Calculated properties

crystal; space group; case; expt.; method; remark; result
Cu3Ni3Li2; R-3m; 1 + 1 superlattice; -; PBEsol; -; atomic volume 11 Å3/atom
monoclinic InAl2NAsP; Pc; periodic 2/2 multilayer; -; r2SCAN; -; "avg. distance from As to its 4 NNs 2.431 Å; avg. distance from P to its 4 NNs 2.367 Å"
monoclinic HfMoTa2O8; P2/m; periodic 2/2 multilayer; -; rev-vdW-DF2; -; E_f -2.6 eV per atom
Pt2NiGa; I4/mmm; -; -; PBEsol; -; "average DOS within approximately ±0.4 eV of the Fermi level 0.996 states/eV per atom; spin polarisation in the vicinity of the Fermi level -22.38 %; Voigt–Reuss–Hill shear modulus 74.25 GPa; VRH Young's modulus 201.3 GPa; elastic modulus C11 307.4 GPa; elastic modulus C12 199.7 GPa"
Sc4Ru2LiCu; P4/mmm; 1 + 1 superlattice; -; optB86b-vdW; -; average DOS within approximately ±0.4 eV of the Fermi level 0.601 states/eV per atom
Sc2Se3; -; atomically thin sheet; -; HSE06+D3; -; ionization potential (IP) 7.0 eV
monoclinic Sr3Ca3SeTeS4; C2; periodic 2/2 multilayer; -; r2SCAN; -; harmonic mean of the directional hole effective masses 0.554 mₑ
rhombohedral SrCaO2; R-3m; periodic 2/2 multilayer; -; MVS; -; m_e* 0.54 mₑ
monoclinic CrTi2HfC4; Cm; -; -; MACE-MPA-0 (machine-learned potential); -; bulk modulus K 254 GPa
CeCoSiH; P4/nmm; -; -; MACE-MPA-0 (machine-learned potential); -; "elastic modulus C44 71.51 GPa; max. Γ phonon freq. (computed cell) 869.0 cm⁻¹; isotropic Poisson ratio (VRH) 0.243; aggregate compressional wave velocity V_P 5.097 km s⁻¹; speed of sound (shear waves, polycrystal) 2.968 km s⁻¹; θ_D^el 404.5 K"
orthorhombic TiNbMoCu; Pmmm; periodic 2/2 multilayer; -; r2SCAN; -; atomic volume 16 Å3/atom
tetragonal Ta8MnFeP2; P422; periodic 1/1 multilayer; -; optB86b-vdW; -; net magnetization 0.1 Bohr magnetons per atom
trigonal BaGaBi; P3m1; -; -; M05; -; theoretical electronic band gap 0.9 eV
La4Se3S3; Pm; 1 + 1 superlattice; -; r2SCAN; -; "harmonic mean of the directional hole effective masses 0.861 mₑ; median optical transition energy 5.447 eV"
orthorhombic CuInTe2; Pmn2_1; -; CuInTe2 (I-42d): formation enthalpy = -107.1 kJ/mol; HSE06; -; E_f -0.4 eV per atom
orthorhombic ScGaN2; Pmc2_1; -; -; HSE06+BSE; -; median optical transition energy 6.102 eV
LaYRh2In4; Amm2; 1 + 1 superlattice; -; PET-OMat-S (machine-learned potential); -; θ_D^el 213.3 K
monoclinic Nb2V2CrMoAl2; Pm; periodic 1/1 multilayer; -; r2SCAN; doubtful; E_f -0.1 eV per atom
NbVFe; P4/mmm; 1 + 1 superlattice; -; SevenNet-0 (machine-learned potential); -; bulk modulus K 188 GPa
InGaP2; P3m1; 1 + 1 superlattice; -; PBEsol; -; bulk modulus K 73 GPa
monoclinic Pd4Al3Ga3; P2/m; periodic 1/1 multilayer; -; r²SCAN+rVV10; -; average DOS within approximately ±0.4 eV of the Fermi level 0.228 states/eV per atom
Mn2SSe2; -; atomically thin sheet, 2L, parallel orientation, Se eclipsing Se; -; HSE12s; -; theoretical electronic band gap 0.0 eV
rhombohedral Sc4Os3Ru3Co2; R-3m; periodic 1/1 multilayer; -; r2SCAN; -; E_f -0.4 eV per atom
LuScMn2Ru2Si2Ge2; C222; 1 + 1 superlattice; -; PBEsol; -; net magnetization 0.5 Bohr magnetons per atom
trigonal MgYCuAsP; P3m1; periodic 1/1 multilayer; -; RPA@r²SCAN; -; E_f -1.0 eV per atom
In2NbVO8; C2/m; 2 + 2 superlattice; -; PBEsol; -; m_e* 2.71 mₑ
orthorhombic Y2SnGe; Amm2; periodic 3/3 multilayer; -; r²SCAN+D3(BJ); -; average DOS within approximately ±0.4 eV of the Fermi level 0.493 states/eV per atom
orthorhombic CsKAgF5; Pmm2; periodic 2/2 multilayer; -; PET-MAD-S 1.6 (machine-learned potential); -; E_f -2.1 eV per atom
hexagonal CsBaSb; P6_3/mmc; -; -; HSE06; -; theoretical electronic band gap 1.0 eV
cubic LaMn2; Fd-3m; -; -; LDA; not the ground state; E_f 0.4 eV per atom
orthorhombic BeCu2SiSe4; Amm2; -; -; PBEsol; -; average DOS within approximately ±0.4 eV of the Fermi level 0.196 states/eV per atom
hexagonal TaNbB4; P6/mmm; periodic 1/1 multilayer; -; PBEsol; -; atomic volume 9 Å3/atom